Simulation summary

According to r²SCAN, SnIn<sub>2</sub>Pd<sub>3</sub>Sc<sub>3</sub> [Amm2] has a Pd–Sn nearest-neighbor distance of 2.69 angstrom, a Pd–In nearest-neighbor distance of 2.74 angstrom and a Sc–Pd nearest-neighbor distance of 2.89 angstrom.
At the r²SCAN level, Mo<sub>5</sub>V<sub>5</sub>Nb<sub>2</sub> [C2/m] shows a V–Mo nearest-neighbor distance of 2.62 angstrom and a Nb–Mo nearest-neighbor distance of 2.67 angstrom.
At the r²SCAN level, GaTi<sub>3</sub> [Pm-3n] shows a NN Ti–Ti separation of 2.53 angstrom and a Ti–Ga nearest-neighbor distance of 2.83 angstrom.
According to r²SCAN, ZrZn2Sb [I-4m2] has a Zn–Sb nearest-neighbor distance of 2.83 angstrom and a Zr–Zn nearest-neighbor distance of 2.83 angstrom.
At the r²SCAN level, ZnCuZr [P-62m] shows a Cu–Zn nearest-neighbor distance of 2.50 angstrom and a Zr–Cu nearest-neighbor distance of 2.74 angstrom.
At the r²SCAN level, Cu<sub>4</sub>Yb<sub>3</sub>Ge<sub>4</sub> [Immm] shows a Cu–Ge nearest-neighbor distance of 2.47 angstrom and an Yb–Ge nearest-neighbor distance of 2.94 angstrom.
At the r2SCAN+rVV10 level, PaHg<sub>2</sub>AgBr<sub>6</sub> [P-3m1] shows a Pa–Br nearest-neighbor distance of 2.72 angstrom, an Ag–Br nearest-neighbor distance of 2.85 angstrom and a Hg–Br nearest-neighbor distance of 3.82 angstrom.
At the r²SCAN level, MoNb [Imma] shows a NN Mo–Mo separation of 2.74 angstrom and a Nb–Mo nearest-neighbor distance of 2.77 angstrom.
At the r²SCAN level, Ba6NiPtAu2 [R3] shows a Ba–Ni nearest-neighbor distance of 3.14 angstrom, a Ba–Pt nearest-neighbor distance of 3.15 angstrom and a Ba–Au nearest-neighbor distance of 3.29 angstrom.
At the r2SCAN+rVV10 level, CdCl<sub>6</sub> [P-1] shows a NN Cl–Cl separation of 2.03 angstrom and a Cd–Cl nearest-neighbor distance of 2.55 angstrom.
According to r²SCAN, GaNa<sub>6</sub>F<sub>12</sub> [R-3] has a Ga–F nearest-neighbor distance of 1.90 angstrom, a NN F–F separation of 1.98 angstrom and a Na–F nearest-neighbor distance of 2.24 angstrom.
At the r²SCAN level, NiCoNb<sub>4</sub> [P4/mcc] shows a NN Co–Co separation of 2.46 angstrom, a NN Ni–Ni separation of 2.46 angstrom and a Nb–Co nearest-neighbor distance of 2.60 angstrom.
According to r²SCAN, Rh<sub>9</sub>Y<sub>3</sub>B<sub>2</sub>As [P-3m1] has a Rh–B nearest-neighbor distance of 2.05 angstrom, a Rh–As nearest-neighbor distance of 2.31 angstrom and an Y–Rh nearest-neighbor distance of 3.01 angstrom.
At the r²SCAN level, CuPd<sub>6</sub>Fe<sub>2</sub> [Fmmm] shows a Fe–Pd nearest-neighbor distance of 2.55 angstrom and a Pd–Cu nearest-neighbor distance of 2.60 angstrom.
At the r²SCAN level, In<sub>12</sub>PdSc<sub>4</sub> [Im-3m] shows a Pd–In nearest-neighbor distance of 2.60 angstrom, a NN In–In separation of 3.03 angstrom and a Sc–In nearest-neighbor distance of 3.24 angstrom.
According to r²SCAN, Na3Ag3ZnCl8 [R-3m] has a Zn–Cl nearest-neighbor distance of 2.49 angstrom, an Ag–Cl nearest-neighbor distance of 2.77 angstrom and a Na–Cl nearest-neighbor distance of 2.77 angstrom.
At the r²SCAN level, ZnAu<sub>4</sub>Cu<sub>3</sub> [I4/mmm] shows a Cu–Au nearest-neighbor distance of 2.68 angstrom and an Au–Zn nearest-neighbor distance of 2.71 angstrom.
At the r2SCAN+rVV10 level, LaCs<sub>3</sub>Cl<sub>6</sub> [C2/c] shows a La–Cl nearest-neighbor distance of 2.75 angstrom and a Cs–Cl nearest-neighbor distance of 3.36 angstrom.
At the r2SCAN+U level, UNa<sub>3</sub>O<sub>4</sub> [I4/mmm] shows a U–O nearest-neighbor distance of 1.99 angstrom and a Na–O nearest-neighbor distance of 2.32 angstrom.
According to r²SCAN, ZnPt<sub>2</sub>Y<sub>3</sub> [P4/mmm] has an Y–Pt nearest-neighbor distance of 3.00 angstrom and an Y–Zn nearest-neighbor distance of 3.08 angstrom.
At the r²SCAN level, cubic Rb2TiF6 [Fm-3m] shows a Ti–F nearest-neighbor distance of 1.87 angstrom and a Rb–F nearest-neighbor distance of 3.04 angstrom.
According to r2SCAN+rVV10, SnCaSr<sub>2</sub>Se<sub>4</sub> [P2/m] has a Ca–Se nearest-neighbor distance of 3.00 angstrom, a Sn–Se nearest-neighbor distance of 3.03 angstrom and a Sr–Se nearest-neighbor distance of 3.08 angstrom.
According to r²SCAN, Fe6PdPt5 [Immm] has a Fe–Pt nearest-neighbor distance of 2.67 angstrom and a Fe–Pd nearest-neighbor distance of 2.68 angstrom.
At the r2SCAN+rVV10 level, AlInSeS<sub>2</sub> [Cmc2<sub>1</sub>] shows an Al–S nearest-neighbor distance of 2.22 angstrom, an Al–Se nearest-neighbor distance of 2.41 angstrom and an In–S nearest-neighbor distance of 2.55 angstrom.
According to r2SCAN+rVV10, AuBeCsS<sub>2</sub> [Cmme] has a Be–S nearest-neighbor distance of 2.15 angstrom, an Au–S nearest-neighbor distance of 2.35 angstrom and a Cs–S nearest-neighbor distance of 3.53 angstrom.
At the r²SCAN level, MgAg<sub>2</sub>AsS<sub>4</sub> [I-4] shows an As–S nearest-neighbor distance of 2.34 angstrom, a Mg–S nearest-neighbor distance of 2.45 angstrom and an Ag–S nearest-neighbor distance of 2.54 angstrom.
At the r²SCAN level, IrCo<sub>5</sub>Hf<sub>6</sub> [Immm] shows a Hf–Co nearest-neighbor distance of 2.73 angstrom and a Hf–Ir nearest-neighbor distance of 2.78 angstrom.
According to r²SCAN, Al<sub>12</sub>PtLa<sub>4</sub> [Im-3m] has a Pt–Al nearest-neighbor distance of 2.61 angstrom, a NN Al–Al separation of 2.90 angstrom and a La–Al nearest-neighbor distance of 3.15 angstrom.
According to r2SCAN+rVV10, PdCu<sub>2</sub>Cs<sub>2</sub>Br<sub>6</sub> [C2/m] has a Cu–Br nearest-neighbor distance of 2.33 angstrom, a Pd–Br nearest-neighbor distance of 2.47 angstrom and a Cs–Pd nearest-neighbor distance of 3.49 angstrom.
According to r²SCAN, Sc<sub>5</sub>AsSe<sub>5</sub> [C2/m] has a Sc–Se nearest-neighbor distance of 2.65 angstrom and a Sc–As nearest-neighbor distance of 2.67 angstrom.
At the r²SCAN level, Fe<sub>2</sub>Ge<sub>3</sub> [Pcca] shows a Fe–Ge nearest-neighbor distance of 2.33 angstrom.
According to r²SCAN, monoclinic trilithium diindium tris(phosphate) has a P–O nearest-neighbor distance of 1.51 angstrom, a Li–O nearest-neighbor distance of 1.93 angstrom and an In–O nearest-neighbor distance of 2.05 angstrom.